DFT results

formula, symmetry, system, theory, remark, result
triiron aluminide (Fe3Al), Pm-3n, -, r2SCAN, -, volume per atom 12 Å^3/atom
FePdAl2, Pm-3m, -, r2SCAN, -, volume per atom 13 Å^3/atom
Zn3AlAs3, Cm, spin polarisation off, r²SCAN+rVV10, -, volume per atom 21 Å^3/atom
ZrMnRu4Ga4, P4/mmm, -, r2SCAN, -, formation energy -0.4 eV per atom
CoGaTaS5, P3m1, -, r²SCAN+rVV10, the magnetic order is undecided, magnetic moment 0.1 μB per atom
LiFeN, Pmn21, -, LDA, -, formation energy -0.6 eV per atom
ZrN2O5, P-1, -, HSE06+D3, -, computed minimum direct band gap 4.51 eV; theoretical density 2.75 g/cm3
LaSc2N3, Imm2, -, r2SCAN, -, magnetic moment 0.0 μB per atom